| compound | space group | case | functional | remark | result |
|---|---|---|---|---|---|
| SrPtCuZn | R3m, #160 | neutral antisite Zn on the Pt sublattice (Zn_{Pt}), 32-atom supercell | HISS | - | near-Fermi-level density of states (DOS, window half-width ≈ 0.4 eV) 0.320 states/eV per atom |
| Zr5NbC5 | C2/m | - | GGA-PBEsol | - | calculated band gap 0.00 eV |
| Ta₄Al₅ | I4/mmm, #139 | Pb replacing Al (Pb_{Al}) (next to 8 Al and 4 Ta), 1 out of 15 | HSE | - | ΔE_sub 2.35 eV |
| Cd3InAlO6 | R3m | neutral O vacancy (site 3 of 6), 33-atom cell, from the pure elements | GGA-PBEsol | - | formation energy 2.39 eV |
| SrZn₂P₂ | I4/mmm, #139 | Cu replacing Zn (Cu_{Zn}), 1 out of 10 | LDA | doubtful: it includes the strain energy of another functional's geometry | ΔE_sub 0.25 eV |
| Sr4MoVO8 | Cmmm | neutral O vacancy (next to 1 V), 28-atom cell, from the pure elements | HSE | doubtful: it includes the strain energy of another functional's geometry | formation energy 5.16 eV |
| Mg4Ag3 | I4/mmm | (100) surface, 6.6 Å film | r²SCAN | - | near-Fermi-level density of states (DOS, window half-width ≈ 0.2 eV) 0.257 states/eV per atom |
| La₄CuZn | P4/mmm, #123 | neutral antisite La on the Zn sublattice (La_{Zn}), pure-element reservoirs, 24-atom supercell | r²SCAN | - | formation energy 1.34 eV |
| CrGe | - | (10-10) film, about 12 Å thick | LDA | - | near-Fermi-level density of states (DOS, window half-width ≈ 0.2 eV) 0.986 states/eV per atom |
| RhGaSe₃ | - | 2D sheet | vdW-DF2 | - | E_vac − E_VBM 5.62 eV |
| ZrCuSi₂(100) surface | P4/nmm, #129 | 3.7-Å-thick slab | LDA | - | calculated band gap 0.00 eV |
| Pt12Pd3Ga | P4/mmm | neutral Pt vacancy (site 3 of 5), 32-atom cell, from the pure elements | GGA-PBEsol | - | formation energy 1.40 eV |